Pb2CdTeO6 in C2/c | r2SCAN meta-GGA | max. phonon frequency: 697 cm⁻¹ | mean vibrational frequency: 284 cm⁻¹ | first-moment Debye temperature: 545 K | widest phononic band gap: 60 cm⁻¹ | vibrational energy at 0 K: 52.8 meV per atom | specific heat at constant volume at 298 K: 0.274 J/(g K)
tetragonal HgZn(SeCN)4 in I-4, no. 82 | r2SCAN meta-GGA | max. phonon frequency: 2220 cm⁻¹ | mean vibrational frequency: 421 cm⁻¹ | first-moment Debye temperature: 808 K | widest phononic band gap: 1514 cm⁻¹ | vibrational energy at 0 K: 78.3 meV per atom | specific heat at constant volume at 298 K: 0.397 J/(g K)
orthorhombic Ba2LaO3 in Immm, no. 71 | r2SCAN meta-GGA (remark: may be too low, without LO-TO splitting) | max. phonon frequency: 344 cm⁻¹
Mg3CoO4 in Cmmm | r2SCAN+U | max. phonon frequency: 673 cm⁻¹ | zone-center wavenumber ν_LO of the highest longitudinal mode: 670 cm⁻¹ | mean vibrational frequency: 374 cm⁻¹ | first-moment Debye temperature: 718 K | widest phononic band gap: 0 cm⁻¹ | vibrational energy at 0 K: 69.6 meV per atom
monoclinic nickel tetrachloroaluminate in C2/c, no. 15 | r2SCAN+U+rVV10 | max. phonon frequency: 576 cm⁻¹ | zone-center wavenumber ν_LO of the highest longitudinal mode: 576 cm⁻¹ | mean vibrational frequency: 215 cm⁻¹ | first-moment Debye temperature: 413 K | widest phononic band gap: 85 cm⁻¹ | vibrational energy at 0 K: 40.0 meV per atom
triclinic CaNiP2O7 in P-1, no. 2 | r2SCAN+U | max. phonon frequency: 1238 cm⁻¹ | zone-center wavenumber ν_LO of the highest longitudinal mode: 1237 cm⁻¹ | mean vibrational frequency: 489 cm⁻¹ | first-moment Debye temperature: 937 K | widest phononic band gap: 172 cm⁻¹ | vibrational energy at 0 K: 90.9 meV per atom
orthorhombic BaLaGaO4 in P212121, no. 19 | r2SCAN meta-GGA | max. phonon frequency: 703 cm⁻¹ | zone-center wavenumber ν_LO of the highest longitudinal mode: 703 cm⁻¹ | mean vibrational frequency: 279 cm⁻¹ | first-moment Debye temperature: 536 K | widest phononic band gap: 92 cm⁻¹ | vibrational energy at 0 K: 51.9 meV per atom
chalcopyrite zinc silicon phosphide | r2SCAN meta-GGA | max. phonon frequency: 511 cm⁻¹ | zone-center wavenumber ν_LO of the highest longitudinal mode: 511 cm⁻¹ | mean vibrational frequency: 288 cm⁻¹ | first-moment Debye temperature: 553 K | widest phononic band gap: 62 cm⁻¹ | vibrational energy at 0 K: 53.6 meV per atom; vs experiment: Debye temperature = 445.2 K (calorimetric, extrapolated to 0 K)